DFT results

Q: What does HSE12s give for CoPt2 [Immm]?
A: The mean atomic volume is 14.7 A^3/atom.

Task: estimate the DFT (r2SCAN) result for Hf2ZrTi6CN2 [Cm].
Answer: mean atomic volume 15.2 A^3/atom